Q: What does DFT (r2SCAN) give for the neutral arsenic vacancy (3-fold site) in Ba2MgAl2As4 (C2/m) (supercell of 36 atoms)?
A: The average nearest-neighbor outward relaxation at the defect site is -0.169 angstrom and the maximum host-atom displacement is 0.334 angstrom.